First-principles data

DFT (r2SCAN) gives Pd₃ZnO₆ [Cmmm] (-0.5% [010] uniaxial strain) a 50th-percentile optical transition energy of 2.683 eV, an energy relative to the unstrained structure of 0.289 meV atom⁻¹ and an applied uniaxial stress (σ > 0 for tension) of -1.277 GPa.

DFT (PBEsol) predicts that Rb₄PtAs₂ [R-3m] (P = 6 GPa) has a mean atomic volume of 30.8 Å3/atom.

DFT (r2SCAN) gives CoGaAl [P4₂/mmc] (+3% [001] uniaxial strain, lateral dimensions fixed) a mean NN distance of 2.445 angstrom, a d_min(Co–first shell) of 2.445 angstrom and a longest Co–neighbour distance in the first coordination sphere of 2.697 angstrom.

DFT (r2SCAN) predicts that Cd₃ZnSe₄ [R3m] has a Debye temperature from elastic wave velocities of 197.3 K.

hybrid DFT (HSE06) gives MnSnS₃ [P2₁/m] (FM state) a computed VBM–CBM gap of 0.00 eV.

DFT (LDA) predicts that RhGa₂ [Fm-3m] has a bulk modulus of 138 GPa.

DFT (PBEsol) predicts that Zr₄Ti₂BSb₂ [Amm2] (ε_biax = -1% in the (100) plane) has a mean atomic volume of 18.5 Å3/atom.

DFT (PBEsol) predicts that CuAgCdSiSe₂Te₂ [Aem2] has a ΔH_f of -0.20 eV per atom.

BEEF-vdW gives PbSnMgSe₃ [I4mm] a computed VBM–CBM gap of 0.55 eV.

DFT (r2SCAN) gives CrRuP [Pnma] (at 5 GPa) a mean atomic volume of 13.0 Å3/atom.

mTASK predicts that Sr₃HfTiMnO₉ [P3m1] (constrained to the Ba₃HfTiMnO₉ lattice) has a largest local spin magnetic moment μ_spin of 3.249 μB.

DFT (r2SCAN) predicts that La₄BiAs₂Te [Imma] has a mass per unit volume of 6.636 g/cm^3, a mean NN distance of 3.143 angstrom, a lattice parameter along the a axis of 9.008 angstrom, a lattice parameter b of 12.77 angstrom and a cell length c of 9.066 angstrom.

PET-MAD-S 1.6 (machine-learned potential) gives Pt₇Pd [Fm-3m] a minimum optical phonon frequency ω_min at the Γ point (imaginary modes negative) of 91.55 cm⁻¹.

MACE-MPA-0 (machine-learned potential) predicts that CdPbSeTe [P4/nmm] has a mean atomic volume of 30.6 Å3/atom.

DFT (r2SCAN) gives La₂AsBi [P4/mmm] a mean atomic volume of 33.4 Å3/atom.

PET-MAD-S 1.6+D3(BJ) (machine-learned potential) gives FrCsNaSb [P-3m1] a Hill-averaged shear modulus G_H of 8.22 GPa, a Hill Young's modulus E_H of 20.35 GPa, an elastic stiffness coefficient c11 of 23.94 GPa, an elastic stiffness coefficient c12 of 7.31 GPa, an elastic stiffness coefficient c13 of 8.77 GPa and an elastic stiffness coefficient c33 of 19.05 GPa.

DFT (r2SCAN) gives EuCa6 [R-3] a magnetization M of 1.11 μB/atom.

hybrid DFT (HSE06) predicts that Mg2LaAu2Ga2 [R-3m] has a computed VBM–CBM gap of 0.00 eV.

SOGGA predicts that Mg₂ZnAl [P4mm] has a mean atomic volume of 18.3 Å3/atom.

MACE-MPA-0 (machine-learned potential) predicts that NbMo6 [R-3m] (+1.2% biaxial strain in the (0001) plane) has a mean atomic volume of 16.2 Å3/atom.

DFT (PBEsol) gives Mg2Zn2S3Se [P3m1] (remark: without LO-TO splitting) a highest optical phonon frequency at Γ of 383 cm⁻¹.

hybrid DFT (HSE06) predicts that InAl₄P₄Sb [R3m] (ε_biax = +2% in the (0001) plane) has a computed VBM–CBM gap of 1.13 eV.

DFT (r2SCAN) gives FeIr2Rh [I-4m2] (remark: doubtful) a mean atomic volume of 13.7 Å3/atom.

DFT (PBEsol) gives CoAg [R-3m] (at 2 GPa) a N(E) within ~0.2 eV of E_F of 1.138 states/eV per atom, an average band velocity magnitude at E_F of 3.191 10⁵ m/s, a spin polarisation in the vicinity of the Fermi level of -74.53 %, a largest local spin magnetic moment μ_spin of 1.740 μB and a m_L (most magnetic element) of 0.091 μB.